Simulation summary

crystal & symmetry & system & functional & result \\
\hline
D022 TaAl3 & I4/mmm & +2% biaxial strain in the (001) plane, other dimensions held & MACE-MPA-0 (machine-learned potential) & energy relative to the unstrained cell 14.56 meV/atom; mean in-plane stress, positive in tension 7.260 GPa \\
Zr₄Sn₂CN & P-3m1, trigonal & - & LDA & energy of formation -1.16 eV per atom \\
HfSi₄C₅ & P3m1, trigonal & - & r2SCAN+D3(BJ) & lowest optical phonon at the zone centre (negative if imaginary) 32.60 cm⁻¹; mean electronic relative permittivity 8.608; long-wavelength refractive index (mean over directions) 2.934 \\
La₂SnSe₄ & C2/m, monoclinic & - & BLYP & theoretical smallest direct gap 1.615 eV \\